DFT results

1. triclinic K2 Se1 Sn1 Te1 (space group P-1), substitutional As on the Se site, 1/6 substitution: r2SCAN+D3(BJ) (remark: doubtful: the moment doesn't fit the electron count, so bands are partly filled on this k-mesh) total magnetic moment per cell 0.833 μB, maximum site-projected spin moment 0.090 μB